Computed values

1. LaPd2Ga in P63/mmc: MACE-MPA-0 (machine-learned potential) incompressibility 73 GPa
2. cubic Co1 Mn1 Sn1 Ti1 in F-43m: DFT-PBEsol (remark: without LO-TO splitting) top zone-centre optical mode 267 1/cm
3. monoclinic Cs2 Mg2 Sn1 Te4 in C2/m: DFT (r2SCAN) calculated density 4.500 g cm⁻³, average nearest-neighbor distance 3.067 Å, a 17.39 Å, b 4.682 Å, c 9.021 Å, β (conventional cell) 108.5 degrees
4. monoclinic Hf1 S3 in P21/m, uniaxially strained by +1.5% along [010]: r2SCAN+D3(BJ) softest optical mode frequency at q = 0 (negative if unstable) 73.38 1/cm
5. orthorhombic Mo1 Ti5 in Cmmm: hybrid DFT (HSE06) mean atomic volume 16.8 Å³ per atom
6. trigonal C1 N4 Nb1 Ta4 in P3m1: MACE-MPA-0 (machine-learned potential) ΔH_f -0.89 eV per atom
7. orthorhombic Pt2 Ta1 in Immm, at 3 gigapascals: hybrid DFT (HSE06) softest optical mode frequency at q = 0 (negative if unstable) 113.1 1/cm
8. B2 FeSi: DFT (LDA) mean atomic volume 9.9 Å³ per atom
9. InAl4AsSb4 in R3m, +1.5% uniaxial strain along [11-20]: hybrid DFT (HSE06) theoretical bandgap 0.46 eV
10. rhombohedral Ca1 Cl1 In1 S1 in R3m: hybrid DFT (HSE06) theoretical bandgap 2.94 eV
11. tetragonal Mo1 Ta2 W2 in I4mm, uniaxially strained by +3% along [100]: DFT (r2SCAN) c 15.96 Å, calculated density 16.36 g cm⁻³, average nearest-neighbor distance 2.769 Å, shortest W nearest-neighbour distance 2.738 Å, distance from W to its farthest first-shell neighbor 3.302 Å, average transverse strain -0.834 %
12. orthorhombic V5 Zn1 in Cmmm: r2SCAN+SOC mean atomic volume 13.3 Å³ per atom